Calculations on single-layer SnTe with the SnS-type structure (at +4% strain along the armchair axis with the other axis held, relaxed from a polar start) with DFT (PBEsol) (remark: not checked against measurements) yield a σ_2D along the armchair direction (tensile > 0) of 1.22 N/m and a 2D stress in the zigzag direction (tensile positive) of 0.77 N/m.
With ωB97X-D3(BJ), we obtain for gaseous Ag(allyl)⁺ (doublet, cation of: (allyl)silver) a shortest Ag–C bond length (central atom to ligand) of 2.301 Å and a longest center-to-ligand Ag–C distance of 3.048 Å.
Calculations on the etch step (*O)2Si(OH)2 + H2O(g) → (*O)Si(OH)3 + *OH (H2O breaking the Si-O back bond) on amorphous SiO2 with a surface OH concentration of 4.1 × 10¹⁴ cm⁻² (at a site where one Si atom starts bonded to O at 1.60, O at 1.63, O at 1.64, O at 1.64 Å, 1.45 nm² cell) with transition-state theory on rev-vdW-DF2//r2SCAN+rVV10 (remark: r2SCAN+rVV10 missed its lab check on barriers; a higher saddle may lie on the way; one patch of a glass that a learned potential made; one site of one small amorphous model; the surface is metastable, as it has a lower form) yield a log10 of the rate per empty site in s⁻¹ for gas-phase reactant at 1 Torr crossing the barrier at 25 °C of -9.4, a log10 of the rate per empty site in s⁻¹ for gas-phase reactant at 1 Torr crossing the barrier at 250 °C of -4.6, a log10 of the rate per empty site in s⁻¹ for gas-phase reactant at 1 Torr crossing the barrier at 600 °C of -1.9, a log10 of the unimolecular rate constant in s⁻¹ at 25 °C, adsorbed state to transition state of -7.2, a log10 of the unimolecular rate constant in s⁻¹ at 250 °C, adsorbed state to transition state of 1.0 and a log10 of the unimolecular rate constant in s⁻¹ at 600 °C, adsorbed state to transition state of 5.3.
With r2SCAN meta-GGA, we obtain for an In atom (neighbours O at 2.04, 2.12, 2.12, 2.14 and 2.29 Å; nearest metal Zn at 2.97 Å; 4.86 Å from the defect) at an O vacancy (charge +1; the missing O was bonded to 3 In and 1 Ga; nearest metals In at 2.1 Å, In at 2.3 Å, Ga at 2.3 Å, In at 2.5 Å and Ga at 3.4 Å) in amorphous InGaZnO4 (remark: not checked against measurements; a learned potential made the glass; it may ionize in a larger cell; this method's Ga and In couplings were 30 to 70% too small in two measured radicals; the isotropic part lacks core polarization; this form is never the stable one in HSE06) a ¹¹⁵In isotropic hyperfine coupling constant of 225 MHz, a smallest-magnitude principal value of the ¹¹⁵In hyperfine tensor of 224 MHz, an intermediate-magnitude principal value of the ¹¹⁵In hyperfine tensor of 224 MHz and a ¹¹⁵In A-tensor principal value (largest by absolute value) of 228 MHz.
Calculations on the etch step (*Ge)2(*GeH)SiH + F2(g) → (*Ge)2SiHF + *GeHF (F2 breaking the Si-Ge dimer bond) on H-terminated Si0.5Ge0.5(100)-(2×1) surface with one H per dimer atom (at a site where one Si atom starts bonded to H at 1.49, Ge at 2.38, Ge at 2.39, Ge at 2.44 Å, 1.22 nm² cell) with HSE06-D3(BJ)//r2SCAN+rVV10 (remark: not checked against measurements; one random arrangement of the alloy) yield a product energy with respect to the separated reactants of -6.90 eV and a reaction energy relative to the separated reactants, at the most favorable site found of -7.05 eV.
With r2SCAN+rVV10, we obtain for the band of the N-H stretch of weakly hydrogen-bonded NH bonded to two Si (one mode per cell) at the reacting site after the step N-H* + Si(nPr)Cl3 → N-Si(nPr)Cl2* + HCl on β-Si3N4(0001) with 6.0 NH2/nm² and 6.0 NH/nm² (1.5 nm² cell) (remark: the product may have lower forms) an average length of the stretching bonds of 1.017 Å, a longitudinal Cartesian force constant between the bonded atoms of 39.6 eV/Å² and a dHB(H···N) of 2.43 Å.
Calculations on a W substitutional on Ti (WTi) in TiTaN2 (I4_1/amd) (an ordered alloy) with optB86b-vdW on r2SCAN geometries (remark: not checked against measurements) yield a solution energy of W relative to bulk W and bulk Ti of 3.96 eV.
With HSE06 hybrid DFT, we obtain for Ge dangling bond back-bonded to two Ge and one O near the Al2O3/Ge(001) interface (0.8 Å into the Ge from interface 1, the upper (001) face of Ge against Al2O3) (remark: one site in one model) a total spin magnetic moment (q = 0) of 1 μ_B, a shortest bond length of the Ge atom, to O, charge state 0 of 1.893 Å, an IAO charge of the Ge atom, charge state 0 of 0.40 e and a largest Hirshfeld atomic magnetic moment, on Ge, in charge state 0 of 0.49 μ_B.
With HSE06-D3(BJ)//r2SCAN+rVV10 with a CCSD(T) cluster correction, we obtain for the reaction SiH3CH3(g) → SiH3* + CH3* (dissociative adsorption) at two bonded surface atoms (bare Ge and bare Ge) on otherwise H-covered Ge(110) (1.36 nm² cell) (remark: r2SCAN+rVV10 missed its lab check on barriers) a surface reaction barrier from the adsorbed reactant, E_act of 1.73 eV, a ΔE‡ measured from the infinitely separated reactants of 1.29 eV, a reverse reaction barrier of 2.97 eV and a max(Ej − Ei) over all states i and later states j of the reaction path of 1.73 eV.
Calculations on an unsupported 8-cation-layer (101) slab cleaved from ferroelectric o-ZrO2 (Pca21) (polar axis c, with 1 H2O taken up on each face per 37 Å² cell) with r2SCAN+rVV10 (remark: this method missed its lab check; includes the effect of the field from its faces' net charge; it may have no barrier to the lower form; only metastable) yield an average adsorption energy E_ads per H2O molecule, referenced to the clean slab (negative if favourable) of -2.012 eV.
Calculations on the Ti_Cu–Ti_Cu defect pair in copper (Cu) (Fm-3m) (108-site supercell, 3.56 Å apart, on lattice sites 3.57 Å apart, sharing 4 host neighbours) with r2SCAN meta-GGA yield a relaxation volume change ΔV_rel on pairing of 0.2 Å3, a maximum displacement d_max of the host atoms of 0.07 Å, a Bader charge on Ti of 1.40 e, a d_min(Ti-Cu) of 2.57 Å and an off-center displacement of Ti of 0.00 Å.
Calculations on Cl⁻ formation from gaseous SeOCl by electron-induced ion-pair dissociation, leaving SeO⁺ with B2GP-PLYP-D3(BJ)//ωB97X-D3(BJ) (remark: not checked against measurements) yield an Eth (thermochemical, 0 K) of 8.52 eV.
With harmonic transition-state theory on RPBE//rev-vdW-DF2, we obtain for the surface reaction MoO(CH3)Cl3(ads) + H(ads) → MoOCl3(ads) + CH4(ads) on Mo(111) (remark: only an estimate, as no saddle converged; a reactant or product has no intact minimum; further bonds break past the saddle) a log10 k_fwd (s⁻¹ per site, unit coverages) at 200 °C of 9.2, a log10 k_fwd (s⁻¹ per site, unit coverages) at 300 °C of 10.1 and a log10 k_fwd (s⁻¹ per site, unit coverages) at 400 °C of 10.7.
Calculations on an adatom of Cs on free-standing monolayer 2H-WS2 with r2SCAN+rVV10 (remark: a shallow level, mostly set by the cell's size; depends on the cell's size; such values missed their lab check) yield a transition level ε(+/0) measured from the VBM of 1.60 eV, a transition level ε(+/0) measured down from the CBM of 0.37 eV and a (+1/0) transition level referenced to vacuum of -4.35 eV.
Calculations on In replacing Al at a mixed edge–screw threading dislocation with an a+c Burgers vector in aluminium nitride (AlN) (P6_3mc) (Burgers vector 1/3⟨11-23⟩, line along [0001], glide plane (1-100), lowest core structure found, one defect per 10.0 Å of line) with HSE06 on r2SCAN geometries (remark: not checked against measurements) yield a lowest-formation-energy charge state in the dislocation core, EF at midgap of 0.00 e, a thermodynamically stable defect charge state in bulk, midgap Fermi level of 0.00 e and a Fermi level above the bulk VBM at which the defect at the core changes between charge states 0 and -2 of 3.59 eV.
Calculations on gaseous GeMe3(OAc) (name: (acetato)trimethylgermane) with ωB97M-V without VV10//ωB97X-D3(BJ) yield a μ_tot of 1.89 D.
Calculations on migration of the Ru interstitial in moly disilicide (MoSi2) (I4/mmm) with RPBE on r2SCAN geometries (remark: not checked against measurements; may not be converged with the cell's size) yield a highest saddle-point energy along the Ru diffusion path relative to bulk Ru of 7.16 eV.
With r2SCAN meta-GGA, we obtain for Al-substituted Si site in an a-SiO2 stack with W(110) electrodes on both sides and 1.8 more O per square nanometre (9.5 Å from the electrode's outer plane at interface 1, in the amorphous SiO2, at a site bonded to 4 O, 8.8×10¹³ per cm²) (remark: one site in one model) a formal charge state of the defect at the electrode's EF of -1 e, a number of electrons transferred from the defect to the electrode (Bader) of -0.39, a net Bader charge of the Al atom of 2.59 e and a shortest interatomic distance from the Al atom to a bonded neighbor, O of 1.73 Å.
With scalar-relativistic r2SCAN, we obtain for an isolated pair of neutral Ar and Au atoms (lowest electronic state found, the interaction energy over the bare nuclei's repulsion) (remark: not checked against measurements) a Coulomb screening function at an internuclear distance of 1.3 Å of 0.00265, a Coulomb screening function at an internuclear distance of 1.4 Å of 0.00187, a Coulomb screening function at an internuclear distance of 1.5 Å of 0.00131, a Coulomb screening function at an internuclear distance of 1.6 Å of 0.000906, a Coulomb screening function at an internuclear distance of 1.8 Å of 0.000426 and a Coulomb screening function at an internuclear distance of 2 Å of 0.000197.
With r2SCAN meta-GGA, we obtain for a (312) twin boundary in NiSi with the MnP structure (remark: not checked against measurements) a work of separation of the perfect crystal along the grain boundary planes of 4.03 J m⁻².
With r2SCAN meta-GGA, we obtain for a suspended (110)-oriented film, 0.75 nm in thickness, of cobalt disilicide (CoSi2) (Fm-3m) (4 atomic layers, with 5 H atoms/nm² adsorbed in an ordered layer on the top face) an electronic density of states D(EF) per atom of the conducting material of 0.527 states/(eV atom).
With r2SCAN+rVV10//PBE0-D3(BJ), we obtain for the gas-phase reaction Ta(CH3O)5 → Ta(CH3O)3(HCHO) + CH3OH (remark: the same calculation in ωB97M-V missed its lab check on main-group barriers; the saddle lies below the separated products) a transition-state enthalpy relative to reactants at 298 K, one step of 175.9 kJ/mol.
Calculations on Ti segregant at the coincidence interface between Mo(110) and β-Si3N4(0001) (one solute atom per 1.05 nm², matched at 15:2 surface cells, rotated by 19.5°, Si3N4 strained by 3.6% and 1.5%) with RPBE (remark: the same calculation in r2SCAN missed its lab check; an idealized interface, with no sites tried inside the Si3N4) yield a Rice-Wang change in work of separation per solute atom, solute on the Mo fracture surface (negative if embrittling) of 0.49 eV.
Calculations on the surface reaction SiClF3* → SiClF2* + F* on the Si-terminated MnP-type RhSi(011) surface (axes b < a < c) with harmonic transition-state theory on r2SCAN+rVV10//rev-vdW-DF2 (remark: the same calculation in rev-vdW-DF2 missed its lab check on barriers) yield a 200 °C forward rate constant, log10(k/s⁻¹) of 4.4, a 300 °C forward rate constant, log10(k/s⁻¹) of 5.8, a 400 °C forward rate constant, log10(k/s⁻¹) of 6.7, a base-10 logarithm of the per-site reverse rate constant in s⁻¹ at 300 °C and unit coverages of -4.3 and a log10 of the reactive sticking probability at 300 °C of -6.9.
Calculations on a complex of a H interstitial defect and a vacancy on the Si sublattice (H_i–V_Si) in 4H-carborundum (4H polytype, charge 0, spin 3/2, on the hexagonal site of Si, about C3v symmetry, nucleus: Si with 4 C at 1.88 to 1.89 Å, 4.61 Å from the atom with the most spin, mean of 3 alike) with HSE06 hybrid DFT (remark: a state with opposed spins is lower; not HSE06's ground state) yield a local spin population from Voronoi analysis of 0.007 electrons, a Ns↑ − Ns↓ in the atom's PAW sphere of 0.001 electrons, a net p-electron spin within the atom's projector augmented-wave sphere of 0.003 electrons and an integrated d spin density inside the atomic PAW sphere of 0.001 electrons.
With ωB97M-V//ωB97X-D3(BJ), we obtain for the gas-phase dissociation SiPh(OMe)3⁺ → SiPh(OMe)2 + OCH3⁺ (rearranged) (remark: not checked against measurements) a dissociation energy (T = 0 K) of 3.77 eV.
Calculations on the gas-phase dissociative ionization e⁻ + BH3(NCMe) → BH3 + MeCN⁺ + 2 e⁻ (NCMe: acetonitrile) with B2GP-PLYP-D3(BJ)//ωB97X-D3(BJ) (remark: not checked against measurements) yield an Eth (thermochemical, 0 K) of 12.86 eV.
Calculations on YNiAl3 (Pnma) (r2SCAN structure, axes b < a < c) with LAK yield a (ρ₀λ)_a, constant mean free path of 31.6 ×10⁻¹⁶ Ω m², a resistivity–mean free path product for transport along b, constant-λ approximation of 9.98 ×10⁻¹⁶ Ω m², a (ρ₀λ)_c, constant mean free path of 43.2 ×10⁻¹⁶ Ω m² and a constant-mean-free-path ρλ (harmonic mean over the three principal axes) of 19.4 ×10⁻¹⁶ Ω m².
Calculations on an O atom (bonded to 2 In, 1 Ga and 1 Zn; 3.99 Å from the defect) at an O vacancy holding one H (charge +1; as H on metal; the missing O was bonded to 3 In and 1 Zn; nearest metals Zn at 1.8 Å, In at 2.2 Å, In at 2.3 Å, In at 2.5 Å and In at 3.6 Å) in amorphous In-Ga-Zn oxide (In:Ga:Zn = 5:1:3) with LAK on r2SCAN geometries (remark: such values missed their lab check; a learned potential made the glass) yield a C_Q (e²qQ/h) of ¹⁷O of 1.69 MHz.
Calculations on one impact of a neutral 30 eV Ar atom on C(0001) (graphite) (incident along the normal, on a line that passes 0.70 Å from C at the top and 0.72 Å from C at the top, slab at 0 K, at the moment of the greatest force on the projectile) with r2SCAN molecular dynamics (remark: one trajectory, not a mean) yield a projectile force F_proj of 27.7 eV/Å, a projectile–C nearest-neighbor distance of 1.63 Å, a projectile depth below the topmost host atom (negative if above) of -1.14 Å and an E_kin of the projectile of 9.65 eV.
With r2SCAN+rVV10, we obtain for a C atom (in C8H13HfO; bonded to 3 H and C) of the adsorbed product of the step O-H* + Hf(MeCp)2Me(OMe) → O-Hf(MeCp)Me(OMe)* + MeCpH on surface-hydroxylated m-HfO2(-111) (2.3 OH_t and 2.3 OH_br per nm²) (coverage 0.76 per nm²) (remark: the product may have lower forms) a bond distance R(C–H) of 1.09 Å, a C–C bond length of 1.49 Å and a height along the surface normal, measured from the adsorbate-free slab's topmost heavy atom of 2.3 Å.
Calculations on the removal of one surface atom as NiO(g) on O-covered NiAl(110) at a coverage of 17.3 O atoms/nm², starting from the clean surface (0.92 nm² cell) with RPBE//r2SCAN+rVV10 (remark: not checked against measurements; a rebuilt layer, which a real surface needn't reach; an upper bound; r2SCAN+rVV10's magnetism here may be an artefact) yield a ΔE_rem (minimum over sites found, any ligands supplied by the surface) of 5.65 eV.